Calculated properties

Task: estimate the RPBE ΔSCF on r2SCAN+rVV10 geometries result for a Si atom (in H7NSi3; bonded to 3 H and N) of reacted trisilylamine (split into H7NSi3 (on Al and Ni) and 2 × H (on Ni)) on bare NiAl (110) substrate (surface concentration Γ = 1.08 nm⁻²) (remark: its lab check passed, but had no case like this; other products may be lower).
Answer: core-level Si 2p3/2 binding energy (from the Fermi level, calibrated to one measured line) 101.00 eV

Q: What does r2SCAN + T-matrix and Boltzmann transport give for interstitial O in zinc-blende AlAs [F-43m] (neutral) (remark: this method missed its lab check; rough, as an atom is too loosely held to be harmonic)?
A: The threshold defect concentration (lowering the lattice thermal conductivity at 300 K by 10%) is 5.3e+18 cm⁻³ and the threshold defect concentration (lowering the lattice thermal conductivity at 300 K by 50%) is 7.4e+19 cm⁻³.

Q: What does optB88-vdW//r2SCAN+rVV10 give for the reaction CF3C2H4SH → C3H4F3S* + H* (by S-H scission, with the H going to the surface's N) on bare TiN(100) (1.16 nm² cell) (remark: not checked against measurements)?
A: The reaction energy (from the separated reactants to the adsorbed products) is -1.07 eV.

Q: What does LAK on r2SCAN geometries give for InGaZnO4 in the R3m structure with 11.1% Ti occupancy of the Ga positions (dopant density 1.4×10²¹ cm⁻³) (Ga and Zn on separate crystal planes, periodically arranged neutral dopants, cell fixed to the undoped r2SCAN one, spin-orbit interaction omitted) (remark: the same calculation in HSE06 missed its lab check)?
A: The calculated change in the band gap (undoped host with as many electrons in jellium) is 0.017 eV, the rise of the absorption edge (undoped host with as many electrons in jellium) is 1.343 eV, the optical effective mass (undoped host with as many electrons in jellium) is 0.465 m_e and the unscreened plasma energy (undoped host with as many electrons in jellium) is 2.01 eV.

Task: estimate the rev-vdW-DF2 result for Ga in place of one Mo atom 3.0 Å below the Mo(100) surface (remark: this method missed its lab check on pure metals).
Answer: substitution energy (Ga taken from gaseous GaH3 minus 3/2 H2, Mo returned to solid Mo) -1.66 eV

Q: What does HSE06 on r2SCAN geometries give for an O atom (bonded to 1 Ga and 2 Zn; 3.34 Å from the defect) at an O vacancy (charge +2; the missing O was bonded to 1 Ga and 2 Zn; nearest metals Zn at 2.3 Å, Zn at 3.0 Å, Ga at 3.4 Å, Zn at 3.5 Å and Ga at 3.6 Å) in amorphous form of InGaZnO4 (remark: such values missed their lab check; a learned potential made the glass; includes a lasting rearrangement of the glass)?
A: The quadrupole coupling C_Q of ¹⁷O is 4.71 MHz.

Task: estimate the r2SCAN-D4/SMD//B3LYP-D4 with no outer waters result for the aqueous conversion of [Ga(HS)(H2O)5]²⁺ (octahedral, singlet) to [Ga(HS)(H2O)4]²⁺ (trigonal bipyramidal, singlet) (balanced by liquid water; ligand, in any protonation state: sulfide) (remark: not checked against measurements).
Answer: standard Gibbs energy change at 25 °C 22.4 kJ/mol

Task: estimate the rev-vdW-DF2//r2SCAN+rVV10 result for the reaction SiH2* → SiH* + H* (decomposition of an adsorbed fragment; the group's H moves to a surface Si atom that is two bonds from its site) bridging the two atoms of one dimer (Ge and Ge) on Si(001)-(2×1) with no spectator adsorbates around the reaction site (2.36 nm² simulation cell) (remark: not checked against measurements; the path was followed in a higher electronic state).
Answer: reaction energy 0.06 eV

Task: estimate the ωB97M-V without VV10//ωB97X-D3(BJ) result for gaseous SnF2Br (name: bromodifluorotin).
Answer: dipole moment 2.84 D

Task: estimate the optB88-vdW//rev-vdW-DF2 result for SiBrN(CH3)2* dissociation to N(CH3)2* + SiBr* on Mo3Si(110)-Si (remark: the same calculation in rev-vdW-DF2 missed its lab check).
Answer: activation barrier from the adsorbed reactant 0.81 eV

Q: What does ωB97M-V/SMD//B3LYP-D4 with no outer waters give for the aqueous conversion of [Hf(C4H3O6)(OH)2(H2O)]⁻ (distorted octahedral, singlet, ligand bound by 1 alcohol O and 2 carboxyl O, protonated at alcohol O) to [Hf(C4H3O6)(OH)2(H2O)2]⁻ (pentagonal bipyramidal, singlet, ligand bound by 1 alcohol O and 2 carboxyl O, protonated at alcohol O) (balanced by liquid water; ligand, in any protonation state: L-tartrate) (remark: not checked against measurements)?
A: The standard Gibbs energy change at 25 °C is 9.8 kJ/mol.

Q: What does rev-vdW-DF2 give for an ordered monolayer of the carboxylic acid C11H5F17O2 (R-COOH → RCOO* + ½ H2, R = 1H,1H,2H,2H-perfluorodecyl) on clean W(110) (coverage 2.83 molecules nm⁻², 1 per surface cell)?
A: The number of gauche bonds in the tails is 0 per cell, the mean number of bonds to the surface is 2 per molecule and the mean bond length from the molecule's O to the surface's W is 2.10 Å.

Task: estimate the rev-vdW-DF2//r2SCAN+rVV10 result for acetylacetone (enol) adsorbed on fluorinated α-Al2O3(0001), with 15.3 bridging F per nm² (molecular adsorption, coverage 0.73 nm⁻²) (remark: not checked against measurements).
Answer: adsorption energy (negative if bound) -0.39 eV

Task: estimate the B2GP-PLYP-D3(BJ)//ωB97X-D3(BJ) result for the gas-phase dissociative electron attachment e⁻ + Zn(NMe2) → Zn + NMe2⁻ (remark: not checked against measurements).
Answer: thermochemical threshold energy at 0 K -0.03 eV

Q: What does r2SCAN-D4//ωB97X-D3(BJ) give for gaseous SnH2(NH2) (name: amidodihydridotin) (remark: not checked against measurements)?
A: The vertical ionization energy is 7.78 eV, the adiabatic ionization energy is 7.05 eV, the vertical electron affinity is 0.97 eV, the adiabatic electron affinity is 1.69 eV and the anion vertical detachment energy is 2.31 eV.

Q: What does HSE06 give for Cr on Hf's site in HfZrO4 [Pc] (an ordered alloy, in its lowest form at each charge) (remark: the supercell may bias an open shell's anisotropy; not checked against measurements)?
A: The transition level above the valence band top at a hydrostatic volume change of -1.5% (-1/-2) is 4.306 eV, the transition level above the valence band top at a hydrostatic volume change of +1.5% (-1/-2) is 4.142 eV, the transition level above the valence band top at -2% biaxial strain in the (001) plane (-1/-2) is 4.298 eV, the transition level above the valence band top at +2% biaxial strain in the (001) plane (-1/-2) is 4.172 eV, the transition level above the valence band top at -1% strain under uniaxial stress along [100] (-1/-2) is 4.207 eV and the transition level above the valence band top at +1% strain under uniaxial stress along [100] (-1/-2) is 4.237 eV.

Task: estimate the scalar-relativistic r2SCAN result for an isolated pair of neutral Ga and Cs atoms (lowest electronic state found, spin-unrestricted).
Answer: expectation value of S² (2.2 Å apart) 2.01, expectation value of S² (2.4 Å apart) 2.01, expectation value of S² (2.6 Å apart) 2.01 and expectation value of S² (2.8 Å apart) 2.01

Q: What does B2GP-PLYP-D3(BJ)//ωB97X-D3(BJ) give for the gas-phase dissociative ionization e⁻ + TaF5(py) → TaF5⁺ + pyridine + 2 e⁻ (py: pyridine) (remark: not checked against measurements)?
A: The thermochemical threshold energy at 0 K is 14.93 eV.

Q: What does r²SCAN give for a vacant O site near the interface of SiO2 on both polar faces of GaN (interface 1, GaN (0001) (Ga face)/amorphous SiO2, d = 3.6 Å into the SiO2, site bonded to 2 Si atoms) (remark: one site in one model; a nearby site is lower; a lower state of another sort isn't counted; not converged with the cell's size; the same calculation in HSE06 missed its lab check)?
A: The effective correlation energy U (charge +1) is -0.35 eV.

Q: What does GGA-PBEsol give for P42/nmc tetragonal Hf0.5Zr0.5O2, Eu on 6.25% of cation sites, compensating O vacancies on 1.56% of O sites (σ = 0, single SQS configuration, Hf15Zr15Eu2O63) (remark: the same calculation in r2SCAN+rVV10 missed its lab check)?
A: The mean static permittivity (at fixed strain) is 45.2, the lowest principal static permittivity (at fixed strain) is 23.1, the middle principal static permittivity (at fixed strain) is 46.5 and the highest principal static permittivity (at fixed strain) is 66.0.

Task: estimate the ωB97M-V//ωB97X-D3(BJ) result for the gas-phase dissociation VO(OMe)⁺ → VO + OCH3⁺ (rearranged) (remark: not checked against measurements; unsure, as CCSD(T) disagrees).
Answer: dissociation energy at 0 K 3.38 eV

Q: What does HSE06 on r2SCAN geometries give for a Zn atom (bonded to 4 O at 1.91 to 2.04 Å) in amorphous Ga-Zn oxide (Ga:Zn = 5:1) (defect-free, quenched sample 1) (remark: such values missed their lab check; a learned potential made the glass)?
A: The quadrupole coupling C_Q of ⁶⁷Zn is 16.8 MHz.

Q: What does r2SCAN-D4//ωB97X-D3(BJ) give for the gas-phase ion-pair formation e⁻ + AlPhCl2 → AlCl2⁻ + Ph⁺ + e⁻ (remark: not checked against measurements)?
A: The thermochemical threshold energy at 0 K is 9.87 eV.

Q: What does B2GP-PLYP-D3(BJ)//ωB97X-D3(BJ) give for the gas-phase dissociation TeH(NEtMe) → TeH + NEtMe (remark: not checked against measurements)?
A: The bond dissociation energy at 0 K is 1.65 eV.

Q: What does DD-PBE0 on HSE06 geometries give for Cr(Hf) in monoclinic HfO2 (spin-2 center in the -2 charge state, symmetry close to C1)?
A: The net spin on all the Cr atoms is 3.70 electrons, the net spin on all the Hf atoms is 0.05 electrons and the net spin on all the O atoms is 0.25 electrons.

Task: estimate the r²SCAN result for the (Mg(Zn) + Ga(Zn)) complex in zinc oxide (ZnO) (defect charge of +1) (remark: such values missed their lab check).
Answer: initial-state O 1s binding-energy shift from the perfect crystal (one atom 1.1 Å from the defect's centre) 0.82 eV, initial-state O 1s binding-energy shift from the perfect crystal (one atom 2.1 Å from the defect's centre) 0.99 eV, initial-state O 1s binding-energy shift from the perfect crystal (mean over 2 atoms 2.5 Å from the defect's centre) 0.14 eV, initial-state O 1s binding-energy shift from the perfect crystal (mean over 2 atoms 3.0 Å from the defect's centre) 0.99 eV, initial-state O 1s binding-energy shift from the perfect crystal (one atom 3.4 Å from the defect's centre) 0.11 eV and initial-state O 1s binding-energy shift from the perfect crystal (one atom 4.6 Å from the defect's centre) 0.43 eV

Q: What does ωB97X-D3(BJ) give for the gas-phase reaction Si(CH3)3(NHSi(CH3)3) + Si(NH2)4 → Si(CH3)3(NHSi(NH2)3) + Si(CH3)3(NH2) (second reactant: a molecular model of an amino group; surface modeled: silicon nitride)?
A: The reaction entropy at 298 K and 1 bar is 22.5 J/(mol K) and the zero-point contribution to the reaction enthalpy is -1.1 kJ/mol.

Task: estimate the ωB97M-V//r2SCAN+rVV10 result for hexafluoroacetylacetone (enol) adsorbed on dried amorphous SiO2, with strained, exposed Si and 1.4 free OH per nm² (molecular adsorption, coverage 0.69 nm⁻²) (remark: the same calculation in r2SCAN+rVV10 missed its lab check; one small patch, and a learned potential made the glass; the surface is metastable, as it has a lower form; at best metastable, as a reacted form is lower in r2SCAN+rVV10).
Answer: adsorption energy (negative if bound) -0.94 eV

Q: What does r2SCAN+rVV10 give for silicon-doped tetragonal-phase HfO2 (P42/nmc), doping level 6.25% of cation sites (on a (001) polar-phase template at +3% epitaxial strain, in its own energetically favored orientation, one Hf30Si2O64 quasirandom configuration) (remark: not checked against measurements; the tetragonal cell is distorted, and is tetragonal only on average)?
A: The shortest edge of the pseudocubic cell is 4.978 Å, the middle edge of the pseudocubic cell is 5.137 Å and the longest edge of the pseudocubic cell is 5.428 Å.

Q: What does DD-r2SCAN give for the (Ti(Al) + Li(Al)) complex in aluminum nitride (AlN) (most favourable atomic arrangement for each defect charge) (remark: not checked against measurements)?
A: The relaxation volume (charge 0) is 6.0 Å³, the slope of the formation energy with tensile biaxial strain in the (001) plane (charge 0) is -210 meV/%, the slope of the formation energy with tensile strain under uniaxial stress along [100] (charge 0, minimum over orientations) is -76 meV/% and the slope of the formation energy with tensile strain under uniaxial stress along [100] (charge 0, maximum over orientations) is -75 meV/%.

Task: estimate the GGA-PBEsol result for rutile-phase TiO2 doped substitutionally with 1 Al in place of Ti and interstitially with 1 H per 8 formula units (single-domain (110) film at 0 K, biaxial strain of 0%, lowest-energy atomic arrangement found, space group P1, ideal rutile basis with a ≤ b, constant-strain values) (remark: the same calculation in r2SCAN+rVV10 missed its lab check; seems to include a switch that may be irreversible; the cell is polar, so this may be a frozen ferroelectric's response; r2SCAN+rVV10 missed a lab check of how strain shifts anatase's soft mode; undoped rutile TiO2 comes out much too soft).
Answer: polarization induced by 1 MV/cm (normal to the film, in the softer sense) 19.76 μC/cm² and energy density stored at 1 MV/cm (normal to the film, in the softer sense) 6.97 J/cm³

Q: What does r²SCAN give for HfO2:Gd (Pca2₁, 6.25% cation-site substitution, 1.56% of O sites vacant for charge balance) ((111) film, -2% epitaxial strain, one Hf30Gd2O63 SQS supercell) (remark: not checked against measurements)?
A: The lattice constant a is 5.216 Å, the lattice constant b is 5.016 Å and the lattice constant c is 5.071 Å.